Computed values

We ran PBEsol on neutral Mn on the Co site in MnCoPdNi (P4₂/mmc, No. 131) (calculated in a cell of 32 atoms) and found that its average outward breathing displacement of the defect's nearest neighbours is 0.035 Å and its displacement d_max of the most displaced host atom is 0.104 Å.
When the neutral Ga vacancy (site 1 of 6) in Ga₆AlN₇ (Cm, No. 8) (calculated in a cell of 28 atoms) is calculated with r²SCAN, the average outward breathing displacement of the defect's nearest neighbours is 0.183 Å and the displacement d_max of the most displaced host atom is 0.207 Å.
When a neutral Bi vacancy in YCd2BiO6 (R3) (40-atom cell) is calculated with r²SCAN, the average outward breathing displacement of the defect's nearest neighbours is 0.219 Å and the displacement d_max of the most displaced host atom is 0.423 Å.
When a neutral Ti vacancy in HfTiP (P31m) (27-atom cell) is calculated with r²SCAN, the average outward breathing displacement of the defect's nearest neighbours is -0.034 Å and the displacement d_max of the most displaced host atom is 0.188 Å.
We ran HSE06 on neutral Sn on the Si site (next to 3 Si and 1 Sn) in ordered Sn₀.₀₆₂₅Ge₀.₀₆₂₅Si₀.₈₇₅ (F4̄3m, No. 216) (calculated in a cell of 32 atoms) and found that its average outward breathing displacement of the defect's nearest neighbours is 0.151 Å and its displacement d_max of the most displaced host atom is 0.153 Å.
We ran r²SCAN on a neutral K-on-Ag antisite in KAg2FeV2O8 (P-3) (42-atom cell) (remark: not the ground state) and found that its average outward breathing displacement of the defect's nearest neighbours is 0.152 Å and its displacement d_max of the most displaced host atom is 0.191 Å.
We ran r²SCAN on the neutral Te vacancy in Sc₆PtTe₂ (P31m, No. 157) (calculated in a cell of 27 atoms) and found that its average outward breathing displacement of the defect's nearest neighbours is 0.025 Å and its displacement d_max of the most displaced host atom is 0.195 Å.
When the neutral Se vacancy (site 3 of 3) in WMoSSe₃ (P6̄m2, No. 187) (calculated in a cell of 36 atoms) is calculated with r2SCAN+D3(BJ), the average outward breathing displacement of the defect's nearest neighbours is -0.028 Å and the displacement d_max of the most displaced host atom is 0.045 Å.